DFT results

crystal	symmetry	theory	formation enthalpy [eV per atom]
SnGe2Te3	I4/mmm	GGA-PBE	-0.12